DFT results

r²SCAN gives Nb3In in P4/mmm a magnetization M of 0.00 μ_B/atom.
r²SCAN+rVV10 with HSE06 band edges gives gallium antimonide (110) covered by neodymium monoselenide (100) (remark: this method failed a lab check: a barrier's change between two metals on one substrate; 4f levels left out) a barrier height Φ<sub>Bn</sub> of 0.781 eV and a barrier height Φ<sub>Bp</sub> of -0.166 eV.
r²SCAN with hybrid band edges predicts that amorphous Al0.6Si0.4O1.03N0.44 on 4H-SiC (remark: a learned potential made the glass; this method failed a lab check: barrier for electrons) has a conduction band offset E<sub>c</sub>(Al<sub>0.6</sub>Si<sub>0.4</sub>O<sub>1.03</sub>N<sub>0.44</sub>) − E<sub>c</sub>(4H-SiC) of 1.17 eV.
r²SCAN+rVV10 with HSE06 band edges gives BaCu<sub>2</sub>Se<sub>2</sub>(100) with a calcium selenide (100) overlayer a valence band offset E<sub>v</sub>(CaSe) − E<sub>v</sub>(BaCu<sub>2</sub>Se<sub>2</sub>) of -0.687 eV and a conduction band offset E<sub>c</sub>(CaSe) − E<sub>c</sub>(BaCu<sub>2</sub>Se<sub>2</sub>) of 0.469 eV.
r²SCAN+rVV10 predicts that the molybdenum monoboride (001)/potassium chloride (100) interface has a minimum distance across the interface d<sub>min</sub> of 2.85 angstrom and an interfacial dipole shift of 2.17 eV.
r²SCAN+rVV10 with HSE06 band edges gives strontium oxide (100) covered by LaZn(100) (remark: this method failed a lab check: a barrier's change between two metals on one substrate) a barrier height Φ<sub>Bn</sub> of 1.32 eV and a barrier height Φ<sub>Bp</sub> of 3.46 eV.
r²SCAN+rVV10 with HSE06 band edges predicts that hexagonal gallium nitride (10-10) covered by Y<sub>3</sub>Ge<sub>4</sub>(001) (remark: this method failed a lab check: a barrier's change between two metals on one substrate) has a barrier height Φ<sub>Bn</sub> of 0.874 eV and a barrier height Φ<sub>Bp</sub> of 2.33 eV.
r²SCAN+rVV10 predicts that the platinum(100)/NaRhO<sub>2</sub>(10-14) interface (remark: this method failed a lab check: work of separation) has an interface separation energy of 2.09 J/m^2.
r²SCAN+rVV10 gives P42/nmc ZrO2(001) on R-3m CdCN2(01-12), fit 2 an interface separation energy of 0.970 J/m^2, a minimum distance across the interface d<sub>min</sub> of 2.19 angstrom and an interfacial dipole shift of 1.09 eV.
r²SCAN+rVV10 with HSE06 band edges predicts that monolayer WSSe (Se side down) on Nb2CS2 (remark: this method failed a lab check: a barrier's change between two contacts, against spectra) has a barrier height Φ<sub>Bn</sub> of 1.94 eV and a barrier height Φ<sub>Bp</sub> of -0.0121 eV.
r²SCAN predicts that LiTa<sub>6</sub>C<sub>6</sub>F<sub>2</sub> in Pmma, No. 51 has a mass density of 11.69 g/cm³, a formation energy ΔE<sub>cp</sub> relative to the most competing phases of 70 meV atom⁻¹, a crystal binding energy relative to isolated atoms of 7.62 eV atom⁻¹ and an electronic DOS g(E<sub>F</sub>) of 0.19 per eV per atom.
r²SCAN+rVV10 gives monolayer PdSe2 on Au(111) an energy per unit area to separate the interface into unrelaxed slabs of 0.803 J/m^2, a vertical separation d<sub>z</sub> at the interface of 2.54 angstrom, a WF of the contact of 5.30 eV and a ΔE<sub>vac</sub> on adding the sheet of -0.588 eV.